| crystal | symmetry | case | theory | result |
|---|---|---|---|---|
| wurtzite AlN | P63mc | Zr on Al's site next to interstitial H, charge -1, spin 1/2, about Cs symmetry, nucleus: N with 3 Al at 1.84 to 1.85 Å and 1 Zr at 2.20 Å, 2.2 Å from the atom with the most spin | DFT-HSE06 | isotropic ¹⁴N hyperfine coupling a -1.31 MHz; axial ¹⁴N hyperfine coupling b (A∥ = a + 2b) 1.47 MHz; quadrupole coupling eQVzz/h of ¹⁴N -0.91 MHz; field-gradient asymmetry η 0.60; net spin on the atom (in its Voronoi cell) 0.044 electrons; net p spin on the atom (in its PAW sphere) 0.009 electrons |
| boron nitride | F-43m | C_{N}-C_{N} pair, charge +1, spin 1/2, about C2v symmetry, nucleus: N with 4 B at 1.51 to 1.59 Å, 2.74 Å from the atom with the most spin, mean of 4 alike | DFT-HSE06 | isotropic ¹⁴N hyperfine coupling a 1.36 MHz; axial ¹⁴N hyperfine coupling b (A∥ = a + 2b) 1.41 MHz; quadrupole coupling eQVzz/h of ¹⁴N 0.42 MHz; field-gradient asymmetry η 0.88; net spin on the atom (in its Voronoi cell) 0.020 electrons; net s spin on the atom (in its PAW sphere) 0.001 electrons |